DFT results

When the reaction NH3(g) → NH2* + H* (dissociative adsorption; NH2 goes to the Si adatom and H to the Si rest atom) at an adatom and the nearest rest atom (bare Si and bare Si) on clean Si(111)-2×2 with adatoms (slab area 1.54 nm² per cell) is calculated with HSE06-D3(BJ)//r²SCAN+rVV10 (remark: r2SCAN+rVV10 missed its lab check on barriers; a spin crossing wasn't calculated; its electronic state is in doubt; the surface has already gained unpaired spins), the barrier height ΔE‡ referenced to the adsorbed reactant state is 0.69 eV. When the reaction O-SiMe2(NMe2)* + H → O-SiMe(NMe2)* + CH4 (ligand's removal by a hydrogen atom; following O-H* + SiMe2(NMe2)2 → O-SiMe2(NMe2)* + HNMe2; the grafted Si is bonded to one O of the surface) on OH-terminated α-cristobalite SiO<sub>2</sub>(101), 4.9 single SiOH/nm² (periodic surface cell, 1.63 nm²) is calculated with rev-vdW-DF2//r²SCAN+rVV10 (remark: not checked against measurements), the forward reaction barrier from the adsorbed state is 0.96 eV, the apparent barrier referenced to separated reactants is 0.91 eV, the barrier for the back reaction of the adsorbed products is 1.85 eV and the overall energy barrier including desorption (largest rise from any state to a later one) is 0.96 eV.